First-principles data

At the r2SCAN on r2SCAN+rVV10 geometries level, a free-standing (101) film of 8 cation layers cut from polar orthorhombic (Pca21) HfO2 (polar axis c, at +3% biaxial strain, bare) (remark: not checked against measurements; includes the effect of the field from its faces' net charge; it may have no barrier to the lower form; only metastable) shows a surface excess energy per unit area, averaged over both sides and referenced to the equally strained crystal of 1.889 J/m2 and an energy above the unstrained bulk P21/c phase of 688.0 meV per cation.
At the r2SCAN on r2SCAN+rVV10 geometries level, a free-standing (111) film of 5 cation layers cut from polar orthorhombic (Pca21) Hf0.5Zr0.5O2 (polar axis c, Hf and Zr in alternate planes, with 2 × (O replaced by 2 F) on each face per 45 Å² cell) (remark: not checked against measurements; includes the effect of the field from its faces' net charge) shows an excess energy normalised to surface area, averaged over both sides, taking the crystal and free HF and H2O at 0 K as zero of -0.096 J/m2, a ΔE vs. bulk m-phase (P21/c) and free HF and H2O at 0 K of 27.6 meV per cation and a substitution energy per O replaced with 2 F, relative to the clean slab, with HF as reactant and H2O as by-product (negative if exothermic) of -2.138 eV.
At the PBEsol on r2SCAN+rVV10 geometries level, a freestanding ZrO2 membrane with (001) faces and 6 cation layers, derived from the polar oIII polymorph (Pca2_1) (bulk polarization along c, both surfaces with 2 HCl adsorbed apiece per 27 Å² cell, surface polarity assigned as cleaved) (remark: not checked against measurements; the film left that phase as it relaxed, and what it became depends on the search) shows a surface excess energy per unit area relative to the parent crystal and gaseous HCl at 0 K, averaged over both sides of -0.226 J/m2 and an energy above the monoclinic bulk (space group P21/c), with HCl referenced to the free molecule at 0 K of -10.6 meV per cation.